crystal; space group; case; functional; remark; result
Al2Fe3Ge; P63/mmc; (10-10) surface, 12.6 Å thick film; HSE06 hybrid DFT; -; calculated bandgap 0.00 eV
ZrHf2N; Cmmm; (100) surface, 9.6 Å thick film; HSE06 hybrid DFT; -; work function Φ 4.21 eV
InScSe2; R3m; As at the Se position (site 1 of 2), sublattice concentration 1/26; r2SCAN+SOC; doubtful: it includes the strain energy of another functional's geometry; substitutional energy 1.53 eV
yttrium monocarbide; C2/m; -; vdW-DF-cx; -; calculated bandgap 0.00 eV
RhRb2F6; P-3m1; (11-20) surface, 5.9 Å thick film; r2SCAN+D3(BJ); -; E_vac − E_VBM 6.01 eV
stannite Ag2CdGeSe4; I-42m; (100) surface, 5.9 Å film; HISS+SOC; -; calculated Eg^dir 2.289 eV
AlTlCu2Se4; I-4; Zn at the Al position, sublattice concentration 1/4; AK13; -; "calculated largest energy gap near the Fermi level 0.340 eV; calculated ε(lowest unoccupied) − ε(highest occupied) 0.000 eV"
MnCl2Br2; P-1; neutral H interstitial, 30-atom cell, chemical potentials of the pure elements; HSE06 hybrid DFT; doubtful: it includes the strain energy of another functional's geometry; formation enthalpy -1.10 eV
In2Rh3Mg; P-3m1; Zn at the In position, sublattice concentration 1/12; r2SCAN+rVV10+SOC; -; density of states within about 0.4 eV of the Fermi energy 0.293 states/eV per atom
InCu2Er; Fm-3m; Ge at the In position, sublattice concentration 1/8; GGA-PBEsol; -; "density of states within about 0.4 eV of the Fermi energy 1.505 states/eV per atom; spin polarisation near the Fermi level -74.36 %; net spin magnetic moment per cell 21.09 μ_B; maximum local spin moment 2.603 μ_B"
chalcopyrite copper aluminium diselenide; -; -; WC; doubtful: it includes the strain energy of another functional's geometry; formation energy -0.61 eV/atom
Ga2Zn2YSr; P-3m1; -; GGA-PBEsol; -; B0 57 GPa